Calculated properties

compound  space group  case  method  remark  M_tot per cell [μB]  largest single-site spin moment (m_max) [μB]
monoclinic silver carbonate  -  Ir_Ag center, dopant: Ir, 25%  r²SCAN+rVV10  doubtful  0.331  0.210
Ni2MgSbO6  R3  Cu_Ni center (site 2 of 2), 1-in-8 replacement  DFT-HSE06  doubtful  9  1.608
Al4InBAs6  P3m1  Ge_As center (site 4 of 6), 1-in-24 replacement  SOGGA  doubtful: the moment doesn't fit the electron count, so bands are partly filled on this k-mesh  0.744  0.049
barium nickelate  P6_3mc  vanadium atom occupying a Ni lattice site, 1-in-6 replacement  mTASK  -  1  0.854